First-principles data

Within HISS, C_i near the SiO2/4H-SiC(0001) and (000-1) interfaces (structure model 3) (4.8 Å inside the a-SiO2 layer from interface 1, the (0001) Si face of 4H-SiC, (1 O, 1 Si) bonding in the +2 charge state, (1 O, 2 Si) in the -2 charge state) (remark: one site in one model; a metastable level in HSE06; includes a wider rearrangement of the stack; the defect moves or rebonds away from this site; its depth differs with its charge; the same calculation in HSE06 missed its lab check) is found to have an ε(+2/+1) − E_VBM, 4H-SiC of 1.20 eV and an ε(+1/0) − E_VBM, 4H-SiC of 0.16 eV.